Computed values

r²SCAN run on Mg-doped wurtzite BeO with Mg on 25% of cation sites, 0 GPa, Be₃₆Mg₁₂O₄₈ quasirandom supercell, single configuration (remark: not checked against measurements) finished: electromechanical coupling coefficient k_t² = 5.8 %
LAK on r2SCAN geometries run on amorphous multicomponent oxide with In, Ga and Zn cations in a mole ratio of 5:1:6, O atom (neighbours Zn at 2.05 Å (which has 4 O), In at 2.09 Å (5 O), In at 2.19 Å (4 O); 2.15 Å from the defect) at an O vacancy (charge +1; the missing O was bonded to 4 In; nearest metals In at 1.7 Å, In at 2.2 Å, In at 2.3 Å, In at 2.4 Å and Zn at 3.7 Å) (remark: not checked against measurements; a learned potential made the glass; it may ionize in a larger cell; this form is never the stable one in HSE06) finished: ¹⁷O isotropic hfcc = -86.0 MHz, smallest-magnitude principal component of the oxygen-17 hyperfine interaction = -76.0 MHz, ¹⁷O hyperfine coupling Ayy (intermediate-magnitude principal value) = -76.0 MHz, principal value of A(¹⁷O) with the largest magnitude = -106 MHz
HSE06 + Boltzmann transport with a constant mean free path run on SrHg2Sn2 (C2/m), r2SCAN structure, axes b < c < a (remark: the same calculation in r2SCAN missed its lab check; a component's sign depends on the scattering that is assumed) finished: direction-averaged initial slope dρ_H/dB of the ordinary Hall resistivity at 295 K (negative if electron-like) = -1.38 ×10⁻¹⁰ m³/C
r2SCAN ΔSCF on HSE06 geometries run on HfO2/nitrided SiO2 on Si(001), Si atom (bonded to 3 Si at 2.38 to 2.40 Å; 0.0 Å from the defect's centre; 0.2 Å into the Si from the Si/SiO2 interface at the channel's lower face) at a Si dangling bond (backed by three Si) (charge -1; 0.2 Å into the Si from the Si/SiO2 interface at the channel's lower face) in a stack (remark: atoms' shifts narrowly missed their lab check; one small model of the interface; the frozen core made Si's shifts 12% too large in test molecules) finished: silicon 2p core-electron binding energy relative to its average inside the Si with the defect absent = -1.28 eV
harmonic transition-state theory on optB88-vdW//rev-vdW-DF2 run on CHC* → C2* + H* on Pt(111) (remark: the same calculation in rev-vdW-DF2 missed its lab check on barriers) finished: log10 kf(200 °C) in s⁻¹ = -2.5, log10 kf(300 °C) in s⁻¹ = 0.3, log10 kf(400 °C) in s⁻¹ = 2.2, base-10 logarithm of the per-site reverse rate constant in s⁻¹ at 300 °C and unit coverages = 7.1
PBEsol run on C54-TiSi₂, Fe incorporated on the Ti sublattice (remark: not checked against measurements) finished: lowest eigenvalue of the elastic dipole tensor (positive for lattice expansion) = -8.8 eV, intermediate eigenvalue of the elastic dipole tensor (positive for lattice expansion) = -8.1 eV, elastic dipole tensor, max. principal value (> 0 for expansion) = -7.1 eV
r2SCAN+rVV10//rev-vdW-DF2 run on reaction Mo((CH3)3CN)2(N(CH3)2)(NH2)* → Mo((CH3)3CN)2(N(CH3)2)* + NH2* on Mo/N-terminated β-Mo2N(001) (remark: this method puts whole depositions too far uphill; the program warned about an electronic state) finished: ΔE of reaction with adsorbates at infinite separation = 0.63 eV
transition-state theory on optB88-vdW//r2SCAN+rVV10 run on clean (110) surface of tungsten, reaction HfCp(NMe2)3 → C11H22HfN3* + H* (by C-H scission; HfCp(NMe2)3 = (cyclopentadienyl)tris(dimethylamido)hafnium) at a full inhibitor layer of iodoethane (bound by EtI → C2H4* + I* + ½ H2; 2.7 per nm²), less one molecule per cell,, 1.48 nm² surface unit cell, gas-phase pressure of 10 Pa (remark: not checked against measurements; an unconfirmed saddle; assumes that the H is carried off; the inhibitors move aside, over an unknown barrier; the reference layer relaxed to a lower form; with estimated vibrations) finished: log10 of the net rate per site in s⁻¹ at 150 °C, for this reaction in the absence of competing ones = -0.6, log10 of the net rate per site in s⁻¹ at 250 °C, for this reaction in the absence of competing ones = -1.8, log10 of the net rate per site in s⁻¹ at 350 °C, for this reaction in the absence of competing ones = -2.7
r2SCAN+rVV10 run on Ru(0001) with O adatoms occupying 25% of the hcp hollow sites in a (2×2) array, MoF6 adsorbed, in-plane cell area 1.01 nm² finished: adsorption-induced change in cell dipole moment, positive with the positive end outward = -0.68 e Å, change in work function upon adsorption = 1.19 eV, ZPE correction to E_ads = 0.00 eV, ΔS_ads^harm at 250 °C, 1 bar = -167 J/(mol K)
transition-state theory on HSE06-D3(BJ)//r2SCAN+rVV10 run on dehydrated a-SiO₂ (1.4 free OH nm⁻², strained and exposed Si), reaction O-H* + B2H6 → O-B2H5* + H2, 1.45 nm² surface unit cell, gas-phase pressure of 10 Pa (remark: r2SCAN+rVV10 missed its lab check on sticking probabilities; one patch of a glass that a learned potential made; other bonds change too; the slab has a lower form; with estimated vibrations) finished: log10 of the net rate per site in s⁻¹ at 150 °C, for this reaction in the absence of competing ones = -8.0, log10 of the net rate per site in s⁻¹ at 250 °C, for this reaction in the absence of competing ones = -6.2, log10 of the net rate per site in s⁻¹ at 350 °C, for this reaction in the absence of competing ones = -5.0, log10 of the net rate per site in s⁻¹ at 450 °C, for this reaction in the absence of competing ones = -4.1
HSE06-D3(BJ)//r2SCAN+rVV10 run on a-Si₃N₄ slab terminated by NH₂ (4.3 nm⁻²) and NH (4.3 nm⁻²), reaction [C3H6Cl2Si]H* + RuO4 → [C3H6Cl2Si]ORuO2(OH)* at a full inhibitor layer of trichloro(propyl)silane (bound by Si(nPr)Cl3 + H* → SiC3H7Cl2* + HCl; 2.6 per nm²), in-plane cell area 1.16 nm² (remark: not checked against measurements; its edge-sharing tetrahedra may be unusually reactive; one patch of a glass that a learned potential made; the slab has a lower form) finished: reaction energy from the separated reactants to the adsorbed products = -1.64 eV
ωB97M-V/SMD//B3LYP-D4 run on the second transition state in the aqueous cleavage of the Y-O bond of Y(OH)F(H2O)-OY(OH)2(H2O) (a cluster model of Y2O3) by HCl, 3 further explicit waters, etchant at 1 mol/L, its parts already together, a path on which the metal first binds the new group; at this point: Y-O breaks finished: Y–O(leaving group) Wiberg bond index = 0.08, central Y atomic charge (IAO) = 1.45 e, IAO atomic charge on the departing O atom = -0.86 e
a mean-field microkinetic model on optB88-vdW//rev-vdW-DF2 (worse than guessing on published processes) run on thermal ALD of TiAl on Al-terminated γ-TiAl(110) from TiBr4, then Al(N(CH3)2)3, then H2, doses: 10 Pa for 2 s then 100 Pa for 10 s then 100 Pa for 10 s, with 5 s purges (remark: this model missed its lab check; saturation is unsure, as dense layers rebuild the surface; no growth of TiAl, with solid TiC favoured; that may be false, as this functional puts deposition too far uphill; not yet steady; the outcome rests on a by-product's vapour pressure, which is very unsure) finished: net Al growth per cycle at 200 °C = -0.013 atoms/nm², net Ti growth per cycle at 200 °C = -0.011 atoms/nm²
r2SCAN ΔSCF run on amorphous multicomponent oxide with In, Ga and Zn cations in a mole ratio of 5:1:3, O atom (neighbours Zn at 2.01 Å (which has 4 O), In at 2.11 Å (5 O), In at 2.17 Å (7 O), In at 2.30 Å (6 O); 2.51 Å from the defect) at an O vacancy (charge +2; the missing O was bonded to 2 In and 1 Zn; nearest metals Zn at 2.0 Å, In at 2.4 Å, In at 2.5 Å, In at 3.4 Å and In at 3.5 Å) (remark: not checked against measurements; a learned potential made the glass; without the cell's charged background, about 0.2 eV higher per unit of positive charge) finished: O 1s BE shift vs. mean O BE of the defect-free film = 0.32 eV
rev-vdW-DF2//r2SCAN+rVV10 run on bare alpha-Al₂O₃(11̄02), etch step HCl(g) → Cl (on 1 Al) + H (on 1 O) (HCl splitting its H-Cl bond, starting over Al and O), 1.22 nm² slab cell (remark: not checked against measurements) finished: E_ads before reaction (negative = bound) = -0.47 eV, product energy with respect to the separated reactants = -1.87 eV
r²SCAN run on Mg (I4/mmm), relaxed using the r2SCAN functional (remark: in the main functional it relaxed into a higher symmetry; the lattice has imaginary phonons at 295 K in one or more functionals) finished: mean Fermi velocity vF = 13.0 ×10⁵ m/s
r2SCAN on PBEsol geometries run on RhAl (Pm-3m), antisite disorder, long-range order parameter 0.51, where 1 is ordered and 0 random (remark: the lattice partly rebuilt itself on relaxing; a cell changed shape, which a film might not allow; not fully relaxed) finished: DOS at EF = 0.46 states/(eV atom), excess energy per atom over the defect-free crystal = 0.420 eV per atom
B2GP-PLYP-D3(BJ)//ωB97X-D3(BJ) run on gaseous Ni(OH)(acac), name: (acetylacetonato)(hydroxo)nickel (remark: not checked against measurements) finished: vertical ionization potential = 9.02 eV
PBE0-D3(BJ)//ωB97X-D3(BJ) run on gaseous Si(OMe)(OEt), name: ethoxo(methoxo)silicon (remark: not checked against measurements; more diffuse functions might bind the anion more; the ion is at best metastable) finished: adiabatic electron affinity Eea = -0.08 eV, anion VDE = 0.25 eV
transition-state theory on ωB97M-V//r2SCAN+rVV10 run on amorphous HfO₂ surface bearing 6.7 OH groups per nm², reaction [C4H9N]H* + Hf(NMe2)4 → [C4H9N]Hf(NMe2)3* + HNMe2 (Hf(NMe2)4 = tetrakis(dimethylamido)hafnium) at a full inhibitor layer of butylamine (bound by BuNH2 + OH* → C4H10N* + H2O; 4.2 per nm²), 1.19 nm² surface unit cell, gas-phase pressure of 10 Pa (remark: not checked against measurements; one patch of a glass that a learned potential made; with estimated vibrations) finished: log10 of the net rate per site in s⁻¹ at 150 °C, for this reaction in the absence of competing ones = -26.1, log10 of the net rate per site in s⁻¹ at 250 °C, for this reaction in the absence of competing ones = -22.6, log10 of the net rate per site in s⁻¹ at 350 °C, for this reaction in the absence of competing ones = -20.2
B3LYP-D4/C-PCM run on third intermediate in the aqueous cleavage of the Si-N bond of Si(NH2)2F-NHSiH3 (a cluster model of silicon nitride) by HF2⁻, 6 further explicit waters, etchant at 1 mol/L, associative path; at this point: adduct finished: Si-N bond distance (bond to the leaving group) = 1.868 Å
r²SCAN run on anatase TiO₂, Mn incorporated on the Ti sublattice (remark: this charge state isn't settled) finished: shortest Mn–O bond length, q = +2 = 1.77 Å, displacement of Mn from the lattice site in charge state +2 = 0.09 Å
LAK on r2SCAN geometries run on low-density amorphous InGaZnO₄ (5.53 g/cm³), In atom (neighbours O at 2.10, 2.12, 2.14 and 2.23 Å; H at 1.81 Å; nearest metal Ga at 3.16 Å; 1.81 Å from the defect) at interstitial H (charge -1; as H on metal; nearest metals In at 1.8 Å, In at 2.1 Å, Zn at 2.9 Å, In at 3.4 Å and In at 3.5 Å) (remark: such values missed their lab check, which had only other elements; a learned potential made the glass; usually not the lowest form at this charge) finished: C_Q (e²qQ/h) of ¹¹⁵In = -106 MHz, quadrupolar asymmetry parameter ηQ = 0.50
ωB97M-V//ωB97X-D3(BJ) run on gaseous CuCl(CO), name: carbonylchlorocopper finished: cation relaxation energy (E_relaxed − E_neutral geometry) = -0.09 eV, negative-ion energy change on relaxing from the neutral's geometry = -0.19 eV
ωB97M-V/SMD//B3LYP-D4 run on first transition state for hydrolysis of the In-P bond of the InP cluster model InCl₂(H₂O)-PH₂ in aqueous solution, 3 further explicit waters, in pure water, hydrolysis; at this point: H transfer finished: In–P(leaving group) Wiberg bond index = 0.73, central In atomic charge (IAO) = 1.17 e, IAO atomic charge on the departing P atom = 0.01 e
ωB97X-D3(BJ) run on the transition state of the gas-phase ligand exchange Rh(CH2CHCH2)3 + SiCl4 → Rh(CH2CHCH2)2Cl + SiCl3CH2CHCH2, singlet path finished: r(Rh–C) for the bond being broken = 2.16 Å, breaking-bond Rh-C MBO = 0.78, r(Si–Cl) for the bond being broken = 2.08 Å, breaking-bond Si-Cl MBO = 1.02, Rh-Cl distance (forming bond) = 2.50 Å, Mayer bond order of the incipient Rh···Cl bond = 0.35
RPBE//r2SCAN+rVV10 run on Au(111) with 3.4 Cl/nm² on the terrace, etch step *AuCl + *Cl → AuCl2(g) (the Au is an adatom, and takes Cl from the terrace), 1.16 nm² slab cell (remark: not checked against measurements; the open-shell product is less sure) finished: reaction energy to the separated products = 0.36 eV, ΔE_des of the gaseous product = 1.13 eV, desorption energy of the gaseous product from its lowest adsorbed form found = 1.14 eV
RPBE run on NbLiO₃ (R3c), LiNbO₃ structure, strained along the (0001) normal, in-plane lattice vectors fixed finished: true tensile stress at 1.2% strain = 2.21 GPa, true tensile stress at 3% strain = 5.25 GPa, true tensile stress at 6% strain = 9.59 GPa, true tensile stress at 9% strain = 13.0 GPa
r2SCAN+rVV10 run on Ba-doped tetragonal (P42/nmc) Hf₀.₅Zr₀.₅O₂ with Ba on 3.12% of cation sites and compensating vacancies on 1.56% of O sites, film constrained in plane to the (001) net of the polar phase, biaxially strained by -1%, own lowest-energy orientation, alloy modeled by one Zr₁₆Hf₁₅BaO₆₃ SQS (remark: the tetragonal cell is distorted, and is tetragonal only on average) finished: V/N_cation = 33.56 Å3, mean of the two in-plane normal stresses (positive in tension) = -2.4 GPa
RPBE//rev-vdW-DF2 run on the reaction CH3NCH2* + O* → CH3NCH* + OH* on Cu(111) (remark: not checked against measurements) finished: ΔE of reaction with adsorbates at infinite separation = -0.01 eV
r²SCAN run on In-substituted polar orthorhombic HfO₂ with In on 18.8% of cation sites and 4.69% of the O sites vacant to compensate it, 0 GPa, Hf₂₆In₆O₆₁ quasirandom supercell, single configuration (remark: not checked against measurements; the polar phase is strongly distorted) finished: ε∞ (mean) = 4.60
r2SCAN+rVV10 run on monoclinic P21/c polymorph of ZrO₂ doped with aluminum (6.25% of metal sites, each cation plane normal to the polar phase's b axis filled before the adjacent one is started) and compensated by oxygen vacancies (1.56% of oxygen sites), supercell of Zr₃₀Al₂O₆₃, σij = 0 for all components finished: average Z*_Born(Al) = 3.44 e, average Z*_Born(Zr) = 5.23 e, average Z*_Born(O) = -2.60 e